Computed values

According to r²SCAN, Pb(Ru)^{0} in PbRu2O6 (#162) (relative to the pure elements, supercell of 27 atoms) (remark: doubtful: the cells may be in different spin or electronic states, so their differences needn't come from the stated change) has a defect formation enthalpy ΔH_f of -0.2 eV.
At the PBEsol level, V(Hf)^{0} in Hf4NiSi (#124) (relative to the pure elements, supercell of 24 atoms) shows a defect formation enthalpy ΔH_f of 3.3 eV.
At the r2SCAN+rVV10 level, Pb(i)^{0} in Cs2PbF6 (#164) (relative to the pure elements, supercell of 27 atoms) shows a defect formation enthalpy ΔH_f of -0.9 eV.
At the r²SCAN level, H(i)^{0} in Sr2Ir3CuGa4 (#115) (relative to the pure elements, supercell of 30 atoms) shows a defect formation enthalpy ΔH_f of 0.1 eV.
According to HSE06, H(i)^{0} in CdHgZn4S6 (#156) (relative to the pure elements, supercell of 36 atoms) (remark: doubtful: it includes the strain energy of another functional's geometry) has a defect formation enthalpy ΔH_f of 2.4 eV.
At the PBEsol level, a neutral Br-on-Cl antisite (site 4 of 6) in FrBrCl3 (P1) (30-atom cell, from the pure elements) shows a defect formation enthalpy ΔH_f of -0.1 eV.
At the HSE06 level, V(O)^{0} (next to 2 Mo) in Ba2MoO4 (#139) (relative to the pure elements, supercell of 35 atoms) (remark: doubtful: it includes the strain energy of another functional's geometry) shows a defect formation enthalpy ΔH_f of 5.9 eV.
According to WC, V(P)^{0} in BaAlP2O8 (#164) (relative to the pure elements, supercell of 36 atoms) (remark: doubtful: it includes the strain energy of another functional's geometry) has a defect formation enthalpy ΔH_f of 13.8 eV.
At the HSE06 level, V(O)^{0} (site 8 of 8) in BiTeO4 (#9) (relative to the pure elements, supercell of 24 atoms) (remark: doubtful: it includes the strain energy of another functional's geometry) shows a defect formation enthalpy ΔH_f of 1.8 eV.
At the r2SCAN+D4 level, V(Ga)^{0} (site 3 of 3) in InGa3Al4Se8 (#156) (relative to the pure elements, supercell of 48 atoms) shows a defect formation enthalpy ΔH_f of 2.0 eV.
According to r2SCAN+D3(BJ), V(O)^{0} (next to 1 Mg and 3 Sn) in Mg3Sn2ZnO6 (#6) (relative to the pure elements, supercell of 24 atoms) has a defect formation enthalpy ΔH_f of 4.3 eV.
According to PBEsol, a neutral As interstitial in InAl2NAs2 (I-4m2) (30-atom cell, from the pure elements) has a defect formation enthalpy ΔH_f of 0.2 eV.
At the PBEsol level, V(P)^{0} (site 1 of 3) in Ga6N2P3As (#156) (relative to the pure elements, supercell of 36 atoms) (remark: doubtful) shows a defect formation enthalpy ΔH_f of 2.6 eV.
According to HSE06, V(Zn)^{0} (14-fold site) in Cu4Zn8Sn (#12) (relative to the pure elements, supercell of 26 atoms) (remark: doubtful: it includes the strain energy of another functional's geometry) has a defect formation enthalpy ΔH_f of 0.5 eV.
According to HSE06, V(P)^{0} (site 4 of 8) in Ta3Nb5P8 (#8) (relative to the pure elements, supercell of 32 atoms) (remark: doubtful: it includes the strain energy of another functional's geometry) has a defect formation enthalpy ΔH_f of 4.8 eV.
At the PBEsol level, Sn(i)^{0} in SrMgAlSn2 (#119) (relative to the pure elements, supercell of 45 atoms) shows a defect formation enthalpy ΔH_f of 1.5 eV.